{"compound": "Ti2NbCN2", "space_group": "I4/mmm", "system": "neutral C interstitial, 30-atom cell, from the pure elements", "method": "PBEsol", "E_form [eV]": 5.03}
{"compound": "ZrTiSe4", "space_group": "P2/m", "system": "Bi substituting for Se (next to 2 Ti and 1 Zr), 6.25% Bi", "method": "LDA", "N(E) within ~0.4 eV of E_F [states/eV per atom]": 0.420}
{"compound": "CrZn₃Ir₅", "space_group": "Imm2", "method": "LDA", "remark": "doubtful: it includes the strain energy of another functional's geometry", "alloy formation enthalpy from the I4/mmm parent compounds CrIr₈ and CrZn₈ [meV atom⁻¹]": -46.36}
{"compound": "CrMnAl", "space_group": "I4mm", "method": "MACE-MPA-0 (machine-learned potential)", "lowest optical-branch frequency at the BZ center (negative for an imaginary mode) [cm-1]": 193.6}
{"compound": "La₃Rh₂In₃", "space_group": "P31m", "system": "Hg-for-In substitution (Hg_{In}), site fraction 1/9", "method": "PBEsol", "substitution energy [eV]": -0.09}
{"compound": "Nb₃Se₂", "system": "two-dimensional (2D) nanosheet", "method": "HSEsol", "electron work function [eV]": 4.14}
{"compound": "Ba₃AlInO₆", "space_group": "Cmcm", "method": "r2SCAN", "harmonic average of the effective mass of holes over crystal directions [m0]": 1.252, "alloy formation enthalpy from the I4/mmm parent compounds Ba₃In₂O₆ and Ba₃Al₂O₆ [meV atom⁻¹]": -15.16}
{"compound": "spinel ZnGa₂O₄", "system": "Rh-for-Zn substitution (Rh_{Zn}), site fraction 1/4", "method": "PBEsol+SOC", "total magnetic moment per cell [μB]": 2.984, "largest atomic spin magnetic moment [μB]": 2.096, "maximum absolute local orbital moment [μB]": 0.297}
{"compound": "Mo₃WOs₂Te₈", "space_group": "P1", "method": "HSE06", "ρ_calc [g/cm³]": 8.681, "average nearest-neighbor distance ⟨d_NN⟩ [Å]": 2.664, "lattice parameter a [Å]": 7.073, "b-axis length [Å]": 7.093, "cell length c [Å]": 7.196, "average bond length from Mo to its 9 closest atoms [Å]": 2.731}
{"compound": "Hf₂TiIrO₈", "space_group": "Cmm2", "method": "SevenNet-0 (machine-learned potential)", "lowest optical-branch frequency at the BZ center (negative for an imaginary mode) [cm-1]": 89.07}
{"compound": "PuCl3", "space_group": "P63/m", "system": "(0001) surface, 4.2 Å film", "method": "LDA+U+SOC", "magnetization M [μ_B/atom]": 1.14}
{"compound": "Cr₂Pd₂C", "space_group": "R3̄m", "method": "HSE06", "N(E) within ~0.2 eV of E_F [states/eV per atom]": 0.674}